First-principles data

1. vacant O site near the boundary between non-crystalline HfO₂ and non-crystalline In₃GaZn₂O₈, 0.7 Å deep in the a-In₃GaZn₂O₈ layer measured from interface 2, bonded to 1 Hf and 3 In: DFT-HSE06 (remark: one site in one model; one charge is only metastable; the glass itself may hold the carrier; not converged with the cell's size; a lower structure may be missing; this method missed its lab check) E(+2/+1) − EV, with EV of amorphous In₃GaZn₂O₈ 2.97 eV, Ec − E(+2/+1), amorphous In₃GaZn₂O₈ -0.71 eV, E(+2/+1) − EV, with EV of amorphous HfO₂ 2.96 eV, Ec − E(+2/+1), amorphous HfO₂ 2.59 eV, E(+2/0) − EV, with EV of amorphous In₃GaZn₂O₈ 2.54 eV, Ec − E(+2/0), amorphous In₃GaZn₂O₈ -0.27 eV
2. an In vacancy with added 3 H near the interface of amorphous Al2O3 on amorphous In3GaZn2O8, 2.3 Å into the amorphous In3GaZn2O8 from interface 1: TASK (remark: one site in one model; the glass itself may hold the carrier; the same calculation in HSE06 missed its lab check) E(+2/0) − EV, with EV of amorphous In₃GaZn₂O₈ 0.15 eV